DFT results

[B3LYP-D4/C-PCM] second intermediate in the aqueous cleavage of the Si-O bond of Si(OH)3-OH by HF with acetic acid, 3 further explicit waters, etchant at 1 mol/L, its parts already together, associative path; at this point: adduct: Si–O(leaving group) distance = 1.670 Å, Si–F bond distance (new bond) = 1.708 Å, angle θ between the newly formed bond and the bond to the leaving group (LG) = 92 °
[B3LYP-D4/C-PCM] the intermediate in the aqueous cleavage of the Si-O bond of Si(OH)3-OSi(OH)3 (a cluster model of SiO2) by water, 1 further explicit water, in pure water, associative path; at this point: adduct: Si–O(leaving group) distance = 1.661 Å
[B3LYP-D4/C-PCM] the first transition state in the aqueous cleavage of the Si-O bond of Si(OH)3-OSi(OH)F2 (a cluster model of SiO2) by acid hydrolysis with H3O⁺, 3 further explicit waters, etchant at 1 mol/L, associative path; at this point: Si-O forms: Si–O(leaving group) distance = 1.681 Å, magnitude of the imaginary wavenumber = 118 cm-1, internuclear distance of the nascent Si–O bond = 2.283 Å, entering group–reaction centre–leaving group angle = 178 °
[B3LYP-D4/C-PCM] second intermediate in Si–O bond cleavage of Si(OSiH3)2F-OSiH3 (SiO2 cluster model) by H2SO4 in water, 3 further explicit waters, etchant at 1 mol/L, its parts already together, associative path; at this point: adduct: Si–O(leaving group) distance = 1.918 Å